Formula; Symmetry; Theory; Result; measured
half-Heusler LiZnAs; F-43m; r2SCAN; bulk elastic modulus 61 GPa; -
InGa2N3; Cmc2_1, #36; HSE06; "calculated minimum vertical gap between the valence and conduction bands 2.16 eV; calculated Eg^SOC 2.16 eV"; -
InPF6; R-3, #148; a fit to the RPA's screening (on r2SCAN's bands); inverse screening length μ 1.36 Å⁻¹; -
Y2GeO5 (yttrium oxyorthogermanate); C2/c, #15; HSE06; "calculated minimum vertical gap between the valence and conduction bands 5.87 eV; calculated Eg^SOC 5.87 eV; mass density 4.82 g cm⁻³; decomposition energy (negative if stable) -14 meV atom⁻¹"; Y2GeO5 (phase not stated): density = 4.83 g/cm³